formula & system & functional & remark & result \\
\hline
Al on In's site near the interface of amorphous Al2O3 on amorphous In3GaZn2O8 & 2.3 Å into the amorphous In3GaZn2O8 from interface 1, at a site bonded to 5 O & HSE06 hybrid DFT & one site in one model & total spin magnetization in charge state +1 1 Bohr magnetons; nearest-neighbour distance of the Al atom (Al–O), q = +1 1.769 angstrom; intrinsic atomic orbital (IAO) partial charge of Al in charge state +1 1.22 e; maximum on-site spin moment from Hirshfeld partitioning, on O, charge state +1 0.55 Bohr magnetons \\
Zn_Sn + V_S complex in suspended monolayer 1T-SnS$_{2}$ & - & HSE06 hybrid DFT & such sites, shapes and spins missed their lab check & net magnetic moment from spin at q = +2 0.0 Bohr magnetons; d(Zn–S) to the nearest neighbour at q = +2 2.33 angstrom; Bader charge of Zn for the defect in charge state +2 0.96 e; net magnetic moment from spin at q = +1 1 Bohr magnetons; d(Zn–S) to the nearest neighbour at q = +1 2.33 angstrom; Bader charge of Zn for the defect in charge state +1 0.96 e \\
S-decorated O vacancy near the interface of amorphous La$_{2}$O$_{3}$ on amorphous SiO$_{2}$ & d$_{int}$ = 1.8 Å (in a-La$_{2}$O$_{3}$, from interface #1) & HSE06 hybrid DFT & one site in one model; its depth differs with its charge & total spin magnetization in charge state -1 1 Bohr magnetons; nearest-neighbour distance of the S atom (S–La), q = -1 2.950 angstrom; intrinsic atomic orbital (IAO) partial charge of S in charge state -1 -0.60 e; maximum on-site spin moment from Hirshfeld partitioning, on La, charge state -1 0.34 Bohr magnetons \\
interstitial hydrogen near the interface of SiO$_{2}$ with Si$_{0.5}$Ge$_{0.5}$(001) pseudomorphically strained to Si & within amorphous SiO$_{2}$, 1.1 Å off interface 2, attached to 2 Si in charge state q = +1, to 1 Si in charge state q = -1 & HSE06 hybrid DFT & one site in one model; its rebonding leaves an atom further out short of a bond & total spin magnetization in charge state 0 1 Bohr magnetons; nearest-neighbour distance of the H atom (H–Si), q = 0 1.472 angstrom; intrinsic atomic orbital (IAO) partial charge of H in charge state 0 -0.18 e; maximum on-site spin moment from Hirshfeld partitioning, on Ge, charge state 0 0.43 Bohr magnetons \\
an O vacancy with added H and F near the interface of orthorhombic Hf0.5Zr0.5O2(100) on amorphous SiO2 & 0.3 Å into the orthorhombic Hf0.5Zr0.5O2 from interface 1 & HSE06 hybrid DFT & one site in one model & total spin magnetization in charge state -1 1 Bohr magnetons; maximum on-site spin moment from Hirshfeld partitioning, on Zr, charge state -1 0.56 Bohr magnetons \\
interstitial O near the interfaces of the Si(001)/SiO$_{2}$/HfO$_{2}$ stack & 0.9 Å into the amorphous HfO2 from interface 2, the first interface of SiO2 with HfO2, bonded to 1 Hf + 1 O + 1 Si at charge 0, bonded to 1 Hf + 2 Si at charge -2 & HSE06 hybrid DFT & one site in one model & total spin magnetization in charge state 0 0.00 Bohr magnetons; length of the shortest bond formed by the O atom, with O, in the 0 charge state 1.421 angstrom; intrinsic atomic orbital (IAO) partial charge of O in charge state 0 -0.45 e \\
one N atom on free-standing monolayer h-BN with a four-atom hole (one B and its three neighbours) & at its landing spot on the sheet & HSE06-D3(BJ) on r2SCAN+rVV10 geometries & bonds of the sheet break open & M$_{tot}$ (spin) 1 Bohr magnetons; calculated Γ-point energy gap E$_{g}$ in a supercell with 68 sheet atoms 2.80 eV \\
O vacancy with added H and Cl near the interface of nitrided SiO2 on the polar faces of 4H-SiC & 0.9 Å into nitrided a-SiO$_{2}$ from interface 1 (Si-face 4H-SiC(0001)/SiO$_{2}$) & HSE06 hybrid DFT & one site in one model & total spin magnetization in charge state 0 0.00 Bohr magnetons \\